DFT results

Calculations on calcium hydride (space group Fm-3m) (+0.5% (001) biaxial strain) with PET-MAD-S 1.6 (machine-learned potential) yield an E_strained − E_unstrained of 0.165 meV atom⁻¹ and an avg. in-plane stress (+ = tension) of 0.437 GPa. With SevenNet-0 (machine-learned potential), we obtain for Pd3Cu2In2 (space group R-3m) (+0.5% (0001) biaxial strain) an E_strained − E_unstrained of 0.574 meV atom⁻¹ and an avg. in-plane stress (+ = tension) of 1.113 GPa. With HSE06+D3(BJ), we obtain for ordered MoSe1.5Te0.25S0.25 (space group P1) a calculated bandgap of 0.00 eV. Calculations on Ru9Al (space group P-6m2) with BLYP yield an electronic DOS in a window of about ±0.2 eV centered on the Fermi energy of 0.798 states/eV per atom.